DFT results

[DFT-r2SCAN] amorphous InGaZnO4, O atom (neighbours Zn at 1.87 Å (which has 4 O), Zn at 1.92 Å (4 O), Zn at 1.94 Å (4 O), Zn at 2.14 Å (5 O); 2.47 Å from the defect) at interstitial H (charge -1; as H on metal; nearest metals Zn at 1.7 Å, Zn at 1.7 Å, Zn at 2.6 Å, Zn at 2.8 Å and Zn at 3.3 Å) (remark: not checked against measurements; a learned potential made the glass; usually not the lowest form at this charge; includes a lasting rearrangement of the glass; without the cell's charged background, about 0.2 eV higher per unit of positive charge; with the core hole its sign may differ): O 1s XPS binding energy shift (initial-state approximation) referenced to the mean of all O sites in the defect-free film = -0.78 eV, initial-state ΔBE(O 1s) vs. the same atom without the defect = -0.58 eV
[DFT-r2SCAN] amorphous indium gallium zinc oxide with an atomic ratio of In:Ga:Zn = 1:3:6, O atom (bonded to 2 In and 2 Zn; 3.89 Å from the defect) at an O vacancy (charge 0; the missing O was bonded to 1 Ga and 3 Zn; nearest metals Zn at 1.5 Å, Zn at 1.6 Å, Zn at 1.9 Å, Ga at 2.6 Å and Zn at 3.1 Å) (remark: not checked against measurements; a learned potential made the glass; includes a lasting rearrangement of the glass; with the core hole its sign may differ): O 1s XPS binding energy shift (initial-state approximation) referenced to the mean of all O sites in the defect-free film = -0.20 eV, initial-state ΔBE(O 1s) vs. the same atom without the defect = -0.03 eV
[DFT-r2SCAN] amorphous In-Ga-Zn oxide (In:Ga:Zn = 1:2:1), O atom (bonded to 2 In, 1 Ga and 1 Zn; to 1 In, 1 Ga and 1 Zn without the defect; 2.58 Å from the defect) at an O vacancy holding two H (charge +2; as one H on metal and a hydroxyl; the missing O was bonded to 2 In, 1 Ga and 1 Zn; nearest metals Zn at 2.0 Å, Ga at 2.1 Å, In at 2.5 Å, In at 2.9 Å and Ga at 3.2 Å) (remark: not checked against measurements; a learned potential made the glass; without the cell's charged background, about 0.2 eV higher per unit of positive charge; with the core hole its sign may differ): O 1s XPS binding energy shift (initial-state approximation) referenced to the mean of all O sites in the defect-free film = 0.24 eV, initial-state ΔBE(O 1s) vs. the same atom without the defect = 0.73 eV
[DFT-r2SCAN] amorphous indium gallium zinc oxide with an atomic ratio of In:Ga:Zn = 2:1:2, O atom (bonded to 3 In; 3.25 Å from the defect) at an O vacancy (charge 0; the missing O was bonded to 2 In, 1 Ga and 1 Zn; nearest metals Zn at 1.5 Å, In at 1.9 Å, Ga at 2.5 Å, In at 2.6 Å and Zn at 3.1 Å) (remark: not checked against measurements; a learned potential made the glass; with the core hole its sign may differ): O 1s XPS binding energy shift (initial-state approximation) referenced to the mean of all O sites in the defect-free film = -0.25 eV, initial-state ΔBE(O 1s) vs. the same atom without the defect = 0.13 eV